Simulation summary

r²SCAN gives Ti4ZnSi7 [I-4m2, #119] a shear modulus of 108 GPa, a Young's modulus of 255 GPa, a Poisson ratio of 0.18, a density of 4.38 g/cm³, a hydrostatic bulk modulus of 132 GPa and a universal anisotropy index of 0.40.
r²SCAN gives NdCuGa3 [I4mm, #107] a shear modulus of 49.6 GPa, a Young's modulus of 126 GPa, a Poisson ratio of 0.27, a density of 7.54 g/cm³, a hydrostatic bulk modulus of 91.1 GPa and a universal anisotropy index of 0.35.
r²SCAN+rVV10 gives C12H8CoN8 [P-1, #2] a shear modulus of 6.8 GPa, a Young's modulus of 18.0 GPa, a Poisson ratio of 0.32, a density of 1.83 g/cm³, a hydrostatic bulk modulus of 15.5 GPa and a universal anisotropy index of 2.6.
r²SCAN gives A15 V3Pt a shear modulus of 113 GPa, a Young's modulus of 287 GPa, a Poisson ratio of 0.27, a density of 10.5 g/cm³, a hydrostatic bulk modulus of 212 GPa and a universal anisotropy index of 0.26.
r²SCAN predicts that TiVB4 [Immm, #71] has a shear modulus of 263 GPa, a Young's modulus of 599 GPa, a Poisson ratio of 0.14, a density of 4.84 g/cm³, a hydrostatic bulk modulus of 274 GPa and a universal anisotropy index of 0.14.
r²SCAN gives Ba2CaMg9 [R-3m, #166] a shear modulus of 11.9 GPa, a Young's modulus of 31.0 GPa, a Poisson ratio of 0.31, a density of 2.43 g/cm³, a hydrostatic bulk modulus of 26.5 GPa and a universal anisotropy index of 0.12.
r²SCAN+rVV10 gives C5H12CdCl3N [Cc, #9] a shear modulus of 9.6 GPa, a Young's modulus of 24.3 GPa, a Poisson ratio of 0.27, a density of 2.20 g/cm³, a hydrostatic bulk modulus of 17.3 GPa and a universal anisotropy index of 0.27.
r²SCAN+U predicts that Sr3YCoO6 [R-3c, #167] has a shear modulus of 73.9 GPa, a Young's modulus of 185 GPa, a Poisson ratio of 0.25, a density of 5.58 g/cm³, a hydrostatic bulk modulus of 121 GPa and a universal anisotropy index of 0.25.
r²SCAN+rVV10 gives Y4SiAsTe2 [P2/m, #10] a shear modulus of 46.6 GPa, a Young's modulus of 115 GPa, a Poisson ratio of 0.23, a density of 5.50 g/cm³, a hydrostatic bulk modulus of 71.1 GPa and a universal anisotropy index of 0.76.
r²SCAN gives YPt2Au [P4/mmm, #123] a shear modulus of 53.7 GPa, a Young's modulus of 145 GPa, a Poisson ratio of 0.35, a density of 15.8 g/cm³, a hydrostatic bulk modulus of 165 GPa and a universal anisotropy index of 0.32.
r²SCAN+U predicts that SrFe4O8 [P-1, #2] has a shear modulus of 44.8 GPa, a Young's modulus of 115 GPa, a Poisson ratio of 0.28, a density of 4.05 g/cm³, a hydrostatic bulk modulus of 79.7 GPa and a universal anisotropy index of 2.4.
r²SCAN predicts that Sc8C3O3N [R-3m, #166] has a shear modulus of 118 GPa, a Young's modulus of 284 GPa, a Poisson ratio of 0.21, a density of 3.99 g/cm³, a hydrostatic bulk modulus of 160 GPa and a universal anisotropy index of 0.09.
r²SCAN gives ZrCo3Ga2 [P-3m1, #164] a shear modulus of 80.6 GPa, a Young's modulus of 206 GPa, a Poisson ratio of 0.28, a density of 8.52 g/cm³, a hydrostatic bulk modulus of 156 GPa and a universal anisotropy index of 0.18.
r²SCAN predicts that C15 LuNi2 has a shear modulus of 58.7 GPa, a Young's modulus of 155 GPa, a Poisson ratio of 0.32, a density of 11.3 g/cm³, a hydrostatic bulk modulus of 144 GPa and a universal anisotropy index of 0.35.
r²SCAN gives YbCuPb [P6_3/mmc, #194] a shear modulus of 31.7 GPa, a Young's modulus of 80.5 GPa, a Poisson ratio of 0.27, a density of 10.9 g/cm³, a hydrostatic bulk modulus of 53.8 GPa and a universal anisotropy index of 0.42.
r²SCAN predicts that Sc3ZnN [Cmmm, #65] has a shear modulus of 70.7 GPa, a Young's modulus of 172 GPa, a Poisson ratio of 0.22, a density of 4.19 g/cm³, a hydrostatic bulk modulus of 100 GPa and a universal anisotropy index of 0.37.